Simulation summary

Formula & Case & Theory & Remark & Forward activation energy [eV] \\
\hline
a regular Hf-O bond near the interface of amorphous HfO2 on monolayer WS2 & 2.2 Å into the amorphous HfO2 from interface 1, total charge 0, reaction: Hf-O + HF → Hf-F + H-O & HISS & one path at one site in one model; the start was held apart, and is no minimum; a doubtful saddle; no saddle lies above both ends; not checked against measurements & 0.00 \\